palladium silicide (Pd<sub>2</sub>Si) [P-62m, #189] / DFT (PBE) / ρ<sub>calc</sub> 9.24 g/cc / energy above the lowest-energy combination of other phases -106 meV atom⁻¹ / E<sub>coh</sub> 4.68 eV atom⁻¹ / D(E<sub>F</sub>) 0.21 per eV per atom; vs experimental value: density = 9.59 g/cm³
LaMnO<sub>4</sub>(OH)<sub>2</sub> [F222, #22] / DFT (r2SCAN) / ρ<sub>calc</sub> 3.75 g/cc / energy above the lowest-energy combination of other phases 158 meV atom⁻¹ / E<sub>coh</sub> 4.64 eV atom⁻¹